First-principles data

At the DFT (r2SCAN) level, the 84 O atoms in amorphous In-Zn oxide (In:Zn = 1:2) (defect-free, quenched sample 7) (remark: not checked against measurements; a learned potential made the glass) shows a SD over atoms of the O 1s chemical shift (initial state) of 0.25 eV, a minimum initial-state ΔBE(O 1s) referenced to the average BE of -0.63 eV and a maximum initial-state O 1s CLS (site BE minus the atoms' mean BE) of 0.58 eV.